First-principles data

| Compound | Symmetry | Case | Method | Calculated E$_{gap}$ [eV] |
|---|---|---|---|---|
| Mg$_3$Pd$_4$Ga$_2$ | P$\bar{3}$m1 | biaxial ε$_∥$ = -2.4%, (0001) plane | HSE06 | 0.0 |
| Cu$_2$SiSe$_3$ | Cc | biaxial ε$_∥$ = +4.5%, (100) plane | HSE06 | 1.1 |
| CdBiAsO$_5$ | P$\bar{1}$ | biaxial ε$_∥$ = -3%, (001) plane | HSE06 | 4.3 |
| Mn$_2$GeSe$_4$ | I$\bar{4}$2m | - | DD-r²SCANH | 1.9 |
| MgPb$_2$Zn$_3$Te$_6$ | P3m1 | - | GW (G0W0@r²SCAN) | 1.4 |
| KBe4As3 | P4/mmm | - | HSE06 | 1.0 |
| AgF | - | 2D sheet | HSE06 | 1.7 |
| CsZnCdBO$_3$Cl$_2$ | R3 | external pressure of 1 GPa | HSE06 | 4.9 |